First-principles data

HSE run on zinc sulfide [R3m], constrained to the ZnSe lattice finished: calculated electronic band gap = 2.72 eV; vs experiment: unstrained ZnS (sphalerite, F-43m): band gap 3.6 eV (at Γ)
HISS+SOC run on Ga3Al3B2Sb8 [R3m] (remark: doubtful: so small a gap may close between the k-points) finished: calculated electronic band gap = 0.05 eV